crystal & symmetry & system & functional & lattice thermal conductivity in its best direction at 300 K by the Boltzmann equation in HSE06 [W/(m K)] & mean lattice thermal conductivity with one isotope of each element at 300 K by the Boltzmann equation in HSE06 [W/(m K)] & share of the heat-carrying phonons' scattering that is by four-phonon collisions at 300 K by the Boltzmann equation in HSE06 [%] & free path beyond which half of the heat is carried at 300 K by the Boltzmann equation in HSE06 [nm] & lattice thermal conductivity along a at 300 K by the Boltzmann equation in HSE06 [W/(m K)] & lattice thermal conductivity along b at 300 K by the Boltzmann equation in HSE06 [W/(m K)] \\
\hline
monoclinic Hf1 N5 Nb1 Zn3 & P21, monoclinic & temperature: 300 & HSE & 15.99 & 15.07 & 4.0 & 155.4 & 15.97 & 15.15 \\